Computed values

Compound & Space group & Theory & Calculated band gap [eV] \\
\hline
hexagonal CaHSI & No. 186 & HSE & 4.8 \\